Simulation summary

According to LAK on r2SCAN geometries, a Zn atom (bonded to 5 O; 3.61 Å from the defect) at interstitial H (charge +1; as a hydroxyl; nearest metals Zn at 2.4 Å, In at 2.6 Å, In at 2.7 Å, Ga at 2.9 Å and In at 3.4 Å) in amorphous InGaZnO4 of low density (5.53 g/cm³) (remark: such values missed their lab check; a learned potential made the glass; includes a lasting rearrangement of the glass) has a quadrupole coupling C_Q of ⁶⁷Zn of -5.9 MHz.